Q: What does r2SCAN+rVV10 give for Ac3CuSiSe7 (space group P63)?
A: The theoretical least direct gap is 2.12 eV.

Task: estimate the r2SCAN result for ZrTaC2 (space group I41/amd).
Answer: shear modulus 207 GPa and Young's modulus 500 GPa

Q: What does r2SCAN+rVV10 give for Sc4N3Br (space group P63/mmc)?
A: The density is 4.65 g/cm³, the energy above competing phases is 99 meV/atom, the cohesive energy is 6.03 eV/atom and the states at Fermi level is 0.44 per eV per atom.

Q: What does r2SCAN give for La₁₀O₁₀TeSe₄ (space group P-3m1)?
A: The magnetic moment is 0.00 μB/atom.